{"formula": "bare (0001)-oriented cobalt surface", "case": "surface Co atom (bonded to 9 Co, and to C and Al of the adsorbate; 0.1 Å above the adsorbate-free surface's top heavy atom) beside the adsorbed product of the step AlMe* → Al* + Me* (earlier: AlMe3 monomer dissociates at its bond to Me, then the fragment gives Me to the face), adsorption density 1.19 nm⁻²", "xc": "r2SCAN+rVV10", "remark": "the product may have lower forms", "shortest bond length Co-Co [Å]": 2.47, "longest bond length Co-Co [Å]": 2.51, "bond length Co-C (to the adsorbate) [Å]": 2.23, "bond length Co-Al (to the adsorbate) [Å]": 2.86}